[HSE06] K3O4Re (I-42m, tetragonal): computed direct band gap = 3.47 eV, computed band gap with SOC = 3.40 eV, computed minimum direct band gap with spin-orbit coupling = 3.47 eV
[HSE06] GaNOZn (Pmc21, orthorhombic): computed direct band gap = 1.82 eV, computed band gap with SOC = 1.79 eV
[r²SCAN+rVV10] C16H22STi (P-1, triclinic): computed direct band gap = 2.73 eV
[HSE06] C9H6O4 (P21/c, monoclinic): computed direct band gap = 3.73 eV, computed band gap with SOC = 3.73 eV